## Na2LaTi2RuO9 in P-3c1
r2SCAN+U results
maximum local magnetic moment: 1.48 Bohr magnetons
net magnetization: 0.00 T
min(E_non-FM) − EFM: -53 meV per magnetic atom

## Mg2VO3 in Cm
r2SCAN+U results
maximum local magnetic moment: 2.21 Bohr magnetons
net magnetization: 0.00 T
min(E_non-FM) − EFM: -176 meV per magnetic atom

## Ca2Mn3F10 in R-3m
r2SCAN+U results
maximum local magnetic moment: 4.40 Bohr magnetons
net magnetization: 0.00 T
min(E_non-FM) − EFM: -4 meV per magnetic atom

## Ti2Co3CuGa2 in P42/mcm
DFT (r2SCAN) results
maximum local magnetic moment: 1.26 Bohr magnetons
net magnetization: 0.36 T
absolute spin polarisation at the Fermi level: 30 %
min(E_non-FM) − EFM: 8.2 meV per magnetic atom

## Lu2NiO5 in P212121
r2SCAN+U results
maximum local magnetic moment: 0.99 Bohr magnetons
net magnetization: 0.00 T
min(E_non-FM) − EFM: -5 meV per magnetic atom

## TiFeSb in F-43m
DFT (r2SCAN) results
maximum local magnetic moment: 2.04 Bohr magnetons
net magnetization: 0.21 T
absolute spin polarisation at the Fermi level: 84 %

## BaMnSc2S5 in P63/mmc
DFT (r2SCAN) results
maximum local magnetic moment: 3.98 Bohr magnetons
net magnetization: 0.00 T
absolute spin polarisation at the Fermi level: 0.00 %
min(E_non-FM) − EFM: -98 meV per magnetic atom

## Sc2TiSi in P42/n
DFT (r2SCAN) results
maximum local magnetic moment: 1.20 Bohr magnetons
net magnetization: 0.00 T
absolute spin polarisation at the Fermi level: 0.00 %
min(E_non-FM) − EFM: -92 meV per magnetic atom